Calculated properties

## reaction AlHCl(g) + e⁻ → AlH⁺(g) + Cl(g) + 2e⁻
PBE0-D3(BJ)//ωB97X-D3(BJ) results
remark: not checked against measurements
0 K thermochemical threshold energy: 11.89 eV

## dissociative (e,2e) ionization of gas-phase In(NCO) to NCO⁺ and neutral In
CCSD(T)//ωB97X-D3(BJ) results
remark: not checked against measurements
0 K thermochemical threshold energy: 15.87 eV

## gas-phase dissociative ionization e⁻ + RhCp(CO)(PMe3) → Rh(CO)(PMe3)⁺ + Cp + 2 e⁻
PBE0-D3(BJ)//ωB97X-D3(BJ) results
remark: not checked against measurements
0 K thermochemical threshold energy: 9.72 eV

## gas-phase DEA reaction RuO3 + e⁻ → RuO2 + O⁻
B2GP-PLYP-D3(BJ)//ωB97X-D3(BJ) results
remark: not checked against measurements
0 K thermochemical threshold energy: 3.42 eV

## the gas-phase dissociative ionization e⁻ + Ge(SiH3)3 → Ge(SiH3)2⁺ + SiH3 + 2 e⁻
r2SCAN-D4//ωB97X-D3(BJ) results
remark: not checked against measurements
0 K thermochemical threshold energy: 10.15 eV

## gas-phase DEA reaction H2CS + e⁻ → CH2 + S⁻
CCSD(T)//ωB97X-D3(BJ) results
remark: not checked against measurements
0 K thermochemical threshold energy: 3.52 eV

## gas-phase dissociative ionization e⁻ + Rh(EtCp)(C2H4) → Rh(C2H4)⁺ + EtCp + 2 e⁻
B2GP-PLYP-D3(BJ)//ωB97X-D3(BJ) results
remark: not checked against measurements
0 K thermochemical threshold energy: 10.78 eV

## gas-phase reaction e + SF6 → SF5 + F⁺ + 2e
PBE0-D3(BJ)//ωB97X-D3(BJ) results
remark: not checked against measurements
0 K thermochemical threshold energy: 21.59 eV

## gas-phase reaction e + SiClI3 → SiClI2 + I⁺ + 2e
B2GP-PLYP-D3(BJ)//ωB97X-D3(BJ) results
remark: not checked against measurements
0 K thermochemical threshold energy: 13.15 eV

## gas-phase ion-pair formation e⁻ + WO2(OH)(OtBu) → WO(OH)(OtBu)⁺ + O⁻ + e⁻
B2GP-PLYP-D3(BJ)//ωB97X-D3(BJ) results
remark: not checked against measurements
0 K thermochemical threshold energy: 12.93 eV

## electron ionization of gaseous RuI with loss of a neutral iodine atom to leave Ru⁺ + 2e⁻
ωB97M-V//ωB97X-D3(BJ) results
remark: not checked against measurements; includes a large, rough spin-orbit shift; an atom's spin-orbit lowering may be too small
0 K thermochemical threshold energy: 9.60 eV

## gas-phase dissociative electron attachment e⁻ + Ga(C5Me5) → Ga + C5Me5⁻
r2SCAN-D4//ωB97X-D3(BJ) results
remark: not checked against measurements
0 K thermochemical threshold energy: 2.12 eV

## reaction TaF4Cl(g) + e⁻ → TaF3Cl⁺(g) + F(g) + 2e⁻
r2SCAN-D4//ωB97X-D3(BJ) results
remark: not checked against measurements
0 K thermochemical threshold energy: 13.39 eV

## gas-phase ion-pair formation e⁻ + MgEt(OH) → MgEt⁺ + OH⁻ + e⁻
B2GP-PLYP-D3(BJ)//ωB97X-D3(BJ) results
remark: not checked against measurements
0 K thermochemical threshold energy: 9.34 eV

## gas-phase ion-pair dissociation e⁻ + MnI(CO)3 → Mn(CO)3⁺ + I⁻ + e⁻
ωB97M-V//ωB97X-D3(BJ) results
remark: not checked against measurements; a ground state's spin is unsure
0 K thermochemical threshold energy: 6.16 eV

## H-loss channel forming GaF2⁻ in DEA to gaseous GaHF2
PBE0-D3(BJ)//ωB97X-D3(BJ) results
remark: not checked against measurements
0 K thermochemical threshold energy: 0.46 eV

## gas-phase dissociative electron attachment e⁻ + SiBr(OMe) → SiBr + OCH3⁻
PBE0-D3(BJ)//ωB97X-D3(BJ) results
remark: not checked against measurements
0 K thermochemical threshold energy: 3.14 eV

## dissociative electron attachment to gas-phase Re(NH2) giving NH2⁻ and Re
r2SCAN-D4//ωB97X-D3(BJ) results
remark: not checked against measurements
0 K thermochemical threshold energy: 2.32 eV

## gas-phase ion-pair formation e⁻ + ZrMe4 → ZrMe3⁺ + CH3⁻ + e⁻
ωB97M-V//ωB97X-D3(BJ) results
remark: not checked against measurements
0 K thermochemical threshold energy: 9.46 eV

## gas-phase dissociative ionization e⁻ + Ni(vtms)(CO)2 → Ni(vtms)(CO) + CO⁺ + 2 e⁻, vtms: vinyltrimethylsilane
PBE0-D3(BJ)//ωB97X-D3(BJ) results
remark: not checked against measurements
0 K thermochemical threshold energy: 15.61 eV

## the gas-phase dissociative ionization e⁻ + BH2(OMe) → BH(OMe) + H⁺ + 2 e⁻
B2GP-PLYP-D3(BJ)//ωB97X-D3(BJ) results
remark: not checked against measurements
0 K thermochemical threshold energy: 17.94 eV

## the gas-phase dissociative ionization e⁻ + SbCl3(PH3) → SbCl2(PH3) + Cl⁺ + 2 e⁻
PBE0-D3(BJ)//ωB97X-D3(BJ) results
remark: not checked against measurements
0 K thermochemical threshold energy: 16.36 eV

## reaction V(SH)2(g) + e⁻ → V(SH)⁺(g) + SH⁻(g) + e⁻
B2GP-PLYP-D3(BJ)//ωB97X-D3(BJ) results
remark: not checked against measurements
0 K thermochemical threshold energy: 8.24 eV

## the gas-phase ion-pair formation e⁻ + AuCl → Au⁺ + Cl⁻ + e⁻
B2GP-PLYP-D3(BJ)//ωB97X-D3(BJ) results
remark: not checked against measurements
0 K thermochemical threshold energy: 8.56 eV